Calculated properties

Formula & Symmetry & Method & Result \\
\hline
orthorhombic Br3CdClCs2 & Immm & r2SCAN+rVV10 & occupation n_5p per Cs atom 6.0; centroid of the occupied Cs 5p PDOS (E_VBM = 0) -6.36 eV; occupation n_4d per Cd atom 10; centroid of the occupied Cd 4d PDOS (E_VBM = 0) -6.90 eV; occupation n_4p per Br atom 5.7; centroid of the occupied Br 4p PDOS (E_VBM = 0) -0.82 eV \\
tetragonal NbYZr2 & P4/mmm & r²SCAN & occupation n_4d per Y atom 2.1; centre of gravity of the occupied Y 4d states with respect to the Fermi energy -1.13 eV; occupation n_4d per Zr atom 3.1; centre of gravity of the occupied Zr 4d states with respect to the Fermi energy -1.32 eV; occupation n_4d per Nb atom 4.4; centre of gravity of the occupied Nb 4d states with respect to the Fermi energy -1.36 eV \\
monoclinic Al2CaLa2Ni4 & C2/m & r²SCAN & occupation n_5d per La atom 2.4; centre of gravity of the occupied La 5d states with respect to the Fermi energy -2.03 eV; occupation n_4f per La atom 0.2; centre of gravity of the occupied La 4f states with respect to the Fermi energy -1.53 eV; occupation n_3d per Ni atom 8.9; centre of gravity of the occupied Ni 3d states with respect to the Fermi energy -1.83 eV \\
orthorhombic La3O6V & Cmc2_1 & r2SCAN+U & occupation n_2p per O atom 4.8; centroid of the occupied O 2p PDOS (E_VBM = 0) -3.98 eV \\